{"formula": "sodium lanthanum selenide NaLaSe2", "sg": "R-3m, rhombohedral", "case": "neutral La vacancy, 52-atom simulation cell", "xc": "r²SCAN", "total magnetic moment per cell [μ_B]": 3, "maximum atom-resolved spin moment [μ_B]": 0.358}